First-principles data

At the r2SCAN with HSE06 band edges level, a substitutional In impurity at the Ga site (In_Ga) in ordered Ga0.75Al0.25P (space group P-43m, cubic) (ordered alloy, chemical potentials referenced to the elemental phases) (remark: not checked against measurements) shows a formation energy with Fermi level in mid gap of 0.48 eV and a most stable charge with Fermi level in mid gap of 0.00 e.
According to r2SCAN on r2SCAN+rVV10 geometries, a surface Mo atom (bonded to 10 Mo, and to I of the adsorbate; level with the adsorbate-free surface's top heavy atom; one of 9 alike) beside reacted SiI4 (split into Si (on Mo) and 4 × I (on Mo)) on bare Mo(110) (coverage 0.89 per nm²) (remark: other products may be lower) has a Bader charge of Mo (ground state) of 0.10 e, a Bader charge of Mo (with the core hole, counting its charge) of -0.34 e and a range of the initial-state Mo 3d5/2 shifts over the like atoms (highest less lowest) of 0.07 eV.